When In3Cr4Hf in P4/mmm is calculated with HSE06 (remark: doubtful: it relaxed to a cell whose proportions differ from the given one's by over 8%), the formation energy is 0.1 eV per atom.

We ran rev-vdW-DF2 on ordered Hf0.5Zr0.5S3 in Pm and found that its formation energy is -1.4 eV per atom.

We ran r2SCAN on MgHgZn3Se5 in Imm2 and found that its formation energy is -0.8 eV per atom.

When PbRb2Br2I2 in I4/mmm is calculated with HSE06, the formation energy is -1.4 eV per atom.

When Ni7Ge in P-6m2 is calculated with LDA, the formation energy is -0.1 eV per atom.

When HgCs in P-1 is calculated with PBEsol, the formation energy is -0.2 eV per atom.

We ran PBEsol on La2Pd4Al3Si in P-4m2 and found that its formation energy is -0.9 eV per atom.

When SnZrPb2O6 in P4/mmm is calculated with HSE06 (remark: doubtful: it includes the strain energy of another functional's geometry), the formation energy is -2.0 eV per atom.

When ordered ZnS0.5Te0.5 in I-42d is calculated with PBEsol, the formation energy is -0.6 eV per atom.

When VSeTe in P-3m1 is calculated with HSE06+D3(BJ) (remark: doubtful: it includes the strain energy of another functional's geometry), the formation energy is -0.6 eV per atom.

When PbAl4Co5 in P4/mmm is calculated with r2SCAN (remark: doubtful), the formation energy is -0.2 eV per atom.

When ZnGeP2 in Aem2 is calculated with PBEsol, the formation energy is -0.2 eV per atom. In experiments on ZnGeP2 (I-42d), the formation enthalpy is -96.7 kJ/mol.

When Ag7Pt in Fm-3m is calculated with r2SCAN, the formation energy is 0.0 eV per atom.

When PtRh3Y4 in P4/mmm is calculated with PBEsol, the formation energy is -0.9 eV per atom.

We ran PET-OMat-S (machine-learned potential) on CrTa11 in Cmmm and found that its formation energy is 0.0 eV per atom.

We ran HSE06+D3(BJ) on BiSnPd in R-3m and found that its formation energy is -0.4 eV per atom.

When Zn6CTeCl6 in P4/mmm is calculated with PET-OMat-S (machine-learned potential), the formation energy is -0.5 eV per atom.

When Sn2RhNiLa in P4/nmm is calculated with TM, the formation energy is -0.8 eV per atom.

We ran HSE06 on Li4B4TeSSe6 in P1 and found that its formation energy is -0.6 eV per atom.

We ran PBEsol on NiCu3Ti12 in I4/mmm and found that its formation energy is -0.1 eV per atom.

We ran MS2 on HfNa2Cs2S4 in C222 (remark: doubtful: it includes the strain energy of another functional's geometry) and found that its formation energy is -1.5 eV per atom.

We ran HSE06+D3(BJ) on WPtS2Se2 in Cm (remark: doubtful: it includes the strain energy of another functional's geometry) and found that its formation energy is -0.3 eV per atom.

We ran LDA on AuPtTaMg in I-4m2 (remark: doubtful: it includes the strain energy of another functional's geometry) and found that its formation energy is -0.5 eV per atom.

We ran r2SCAN on LiTePSe in R3m and found that its formation energy is -0.3 eV per atom.